We ran r2SCAN+rVV10 on amorphous Te$_{0.64}$Se$_{0.19}$Ge$_{0.17}$ (remark: a learned potential made the glass) and found that its mass density is 5.23 g cm⁻³. When interstitial Au in amorphous TiO2 (mean over sites) is calculated with r²SCAN (remark: the same calculation in HSE06 failed its lab check; a learned potential made the glass), the charge-state transition level (+3/+2) referenced to the VBM is 1.38 eV, the charge-state transition level (+2/+1) referenced to the VBM is 1.04 eV, the charge-state transition level (+1/0) referenced to the VBM is 2.83 eV, the acceptor ionization energy (0/-1) is 2.78 eV, the charge-state transition level (+3/+1) referenced to the VBM is 1.21 eV and the charge-state transition level (+1/-1) referenced to the VBM is 2.80 eV. When amorphous Sb$_{0.43}$Se$_{0.28}$Si$_{0.19}$Te$_{0.1}$ is calculated with r²SCAN (remark: a learned potential made the glass), the total dielectric constant (electronic + ionic) is 20.853. When amorphous Ti$_{0.74}$Nb$_{0.2}$Si$_{0.06}$O$_{2.1}$ is calculated with r2SCAN+rVV10 (remark: a learned potential made the glass), the isochoric specific heat capacity from harmonic phonons at 500 K is 0.755 J g⁻¹ K⁻¹ and the isochoric specific heat capacity from harmonic phonons at 600 K is 0.785 J g⁻¹ K⁻¹.